First-principles data

Compound, Method, Shortest bond from adsorbate O to surface Ru [Å], O-C bond length within the adsorbate [Å], C-H bond length within the adsorbate [Å]
HCOO_ads on ruthenium (10-11), rev-vdW-DF2, 2.08, 1.27, 1.10